Simulation summary

Rh9Fe2Mn (space group P4/mmm, tetragonal), neutral vacant iron site, 48-atom host supercell; r2SCAN+rVV10 (remark: not the ground state); DOS near E_F (about ±0.4 eV): 1.151 states/eV per atom; degree of spin polarisation around E_F: 11.63 %; maximum site-projected spin moment: 3.873 Bohr magnetons
W2P3 (space group C2/m, monoclinic), selenium at the phosphorus position (site 1 of 3), 1/18 substitution; PBEsol; DOS near E_F (about ±0.4 eV): 0.360 states/eV per atom
RbO8 (space group P4/mmm), neutral Rb interstitial, 36-atom cell; TM; DOS near E_F (about ±0.4 eV): 0.441 states/eV per atom
Y2Co3ZnGe4 (space group C222); PBEsol; DOS near E_F (about ±0.4 eV): 0.710 states/eV per atom; degree of spin polarisation around E_F: -10.44 %; maximum site-projected spin moment: 0.539 Bohr magnetons
AuPdSc2 (space group P4/mmm, tetragonal), hafnium at the scandium position, 1/16 substitution; r2SCAN+SOC; DOS near E_F (about ±0.4 eV): 0.688 states/eV per atom
Mo13Ti3 (space group Amm2, orthorhombic), zirconium at the titanium position (next to 12 Mo and 2 Ti), 1/6 substitution; r2SCAN+rVV10; DOS near E_F (about ±0.4 eV): 0.596 states/eV per atom
Pt7Nb (space group C2/m, monoclinic), neutral antisite niobium on the platinum sublattice (next to 12 Pt), 32-atom host supercell; r2SCAN+D3(BJ)-ATM; DOS near E_F (about ±0.4 eV): 0.659 states/eV per atom
Pd4Se3S5 (space group P3m1); r2SCAN+D3(BJ); DOS near E_F (about ±0.4 eV): 0.331 states/eV per atom; enthalpy of mixing ΔH_mix from the P-3m1 end members PdSe2 and PdS2: 4.001 meV per atom
Ga3Zr5 (space group P63/mcm, hexagonal), aluminum at the gallium position, 16.7% Al substitution; HSE12s; DOS near E_F (about ±0.4 eV): 0.698 states/eV per atom
Ir2Cr (space group P-62m, hexagonal), neutral antisite iridium on the chromium sublattice (site 2 of 2), 27-atom host supercell; HSE06; DOS near E_F (about ±0.4 eV): 0.683 states/eV per atom
BiSn3Pd4Ba2 (space group C222, orthorhombic); AM05; DOS near E_F (about ±0.4 eV): 0.520 states/eV per atom
Ta2WV2C5 (space group R3m, rhombohedral); PBEsol; DOS near E_F (about ±0.4 eV): 0.460 states/eV per atom
Cu7YO12 (space group Im-3, cubic), neutral vacant oxygen site, 40-atom host supercell; HSE12 (remark: doubtful: the cells may be in different spin or electronic states, so their differences needn't come from the stated change); DOS near E_F (about ±0.4 eV): 0.150 states/eV per atom
RuTa5 (space group P4/mmm, tetragonal); HSE06; DOS near E_F (about ±0.4 eV): 0.583 states/eV per atom
CaScB4 (space group P6/mmm); HSE06; DOS near E_F (about ±0.4 eV): 0.162 states/eV per atom
WTa2 (space group C2/m, monoclinic), niobium at the tungsten position, 1/12 substitution; r2SCAN+D3(BJ)-ATM+SOC; DOS near E_F (about ±0.4 eV): 0.978 states/eV per atom
MnRh2Ga (space group Fm-3m), Ni substituting for Mn, 25% Ni; LDA (VWN); DOS near E_F (about ±0.4 eV): 0.758 states/eV per atom; degree of spin polarisation around E_F: 28.80 %; cell spin magnetic moment: 13.64 Bohr magnetons; maximum site-projected spin moment: 3.400 Bohr magnetons
BiIn7Au4 (space group P-43m, cubic), neutral vacant indium site (site 2 of 3), 24-atom host supercell; HSE06; DOS near E_F (about ±0.4 eV): 0.312 states/eV per atom
Ag5Sr (space group F-43m, cubic), yttrium at the strontium position, 1/4 substitution; HSE06; DOS near E_F (about ±0.4 eV): 0.351 states/eV per atom
GaCr3C (space group Cmcm, orthorhombic); PBEsol; DOS near E_F (about ±0.4 eV): 0.989 states/eV per atom; degree of spin polarisation around E_F: 3.08 %; maximum site-projected spin moment: 0.381 Bohr magnetons
Rh3IrY2Ge4 (space group C222, orthorhombic), lead at the germanium position (next to 1 Ge and 4 Rh), 1/12 substitution; r2SCAN; DOS near E_F (about ±0.4 eV): 0.436 states/eV per atom
MnAl (manganese aluminum) (space group Pm-3m, cubic); r2SCAN-L; DOS near E_F (about ±0.4 eV): 0.750 states/eV per atom; degree of spin polarisation around E_F: -23.78 %; maximum site-projected spin moment: 2.964 Bohr magnetons; vs expt.: MnAl (τ, P4/mmm): ordered moment = 1.94 μB (for Mn)
Ga2NAs (space group Pm, monoclinic), neutral vacant gallium site (site 3 of 6), 24-atom host supercell; PBEsol; DOS near E_F (about ±0.4 eV): 0.206 states/eV per atom
PbRh8Ge5Si2 (space group Pm, monoclinic), distant dopant pair; HISS; DOS near E_F (about ±0.4 eV): 0.332 states/eV per atom